DFT results

Q: What does LDA give for a single GaSe-type AlS layer on a single HfS₂ layer in parallel orientation and AbC BccB registry (stacking order: bottom → top, anions: uppercase, in-plane lattices: strained to match) (remark: not checked against measurements)?
A: The energy relative to AbC AbbA stacking is 17.94 meV per unit cell, the interlayer spacing between the facing atomic planes is 3.031 Å, the electrostatic potential step (vacuum above minus below) is 50.8 mV, the interlayer shear mode of rigid layers is 13.8 cm-1 and the interlayer breathing mode of rigid layers is 36.6 cm-1.